Calculated properties

## LuAgMo2O8 [P-3m1], at 10 GPa
DFT-PBEsol results
calculated E_g (direct): 2.618 eV
experiment: LuAgMo2O8 (scheelite-type, I41/a) at ambient pressure: band gap = 3.08 eV

## carbon dioxide [Cmce, orthorhombic]
evGW0@PBEsol results
calculated E_g (direct): 11.58 eV

## C16H4Cl4N4 [P-1, triclinic], +1% biaxial strain in the (010) plane
GW (G₀W₀@HSE06) results
calculated E_g (direct): 3.363 eV

## zinc telluride [R3m, rhombohedral]
DFT-HSE06 results
calculated E_g (direct): 2.178 eV
directional harmonic mean hole mass ⟨1/m_h*⟩⁻¹: 0.252 m₀
Voigt–Reuss–Hill shear modulus: 23.96 GPa
Hill Young's modulus E_H: 61.52 GPa
elastic stiffness constant C11: 81.94 GPa
elastic stiffness constant C12: 33.86 GPa
experiment: ZnTe (F-43m): shear modulus = 23.5 GPa, Young's modulus = 61 GPa (literature aggregate value); ZnTe (cubic, F-43m): band gap = 2.26 eV (300 K); ZnTe (zincblende, F-43m): hole mass = 0.65 m_e

## barium yttrium lithium selenide BaYLiSe3 [P2_1/m, monoclinic]
GW (G₀W₀@PBE) results
calculated E_g (direct): 2.597 eV

## AlAgSiTe4 [I-4, tetragonal]
LAK results
calculated E_g (direct): 2.089 eV

## GeFBr [C2/m, monoclinic]
DD-PBE0 results
calculated E_g (direct): 4.355 eV

## Zn3SSeTe [Imm2, orthorhombic], -3% uniaxial strain along [010]
DFT-r2SCAN results
calculated E_g (direct): 1.427 eV

## cadmium scandium aluminum oxide Cd4ScAlO7 [P6_3/mmc, hexagonal]
rSCAN results
calculated E_g (direct): 0.894 eV

## lithium niobium oxide LiNb13O33 [C2/m, monoclinic]
DFT-HSE06 results
calculated E_g (direct): 3.735 eV
directional harmonic mean hole mass ⟨1/m_h*⟩⁻¹: 7.673 m₀

## strontium yttrium fluoride SrY2F8 [P4/mmm, tetragonal]
DFT-HSE06 results
calculated E_g (direct): 8.913 eV

## tin tungsten oxide SnWO5 [C2, monoclinic], +1% uniaxial strain along [010]
GW (G₀W₀@HSE06) results
calculated E_g (direct): 4.583 eV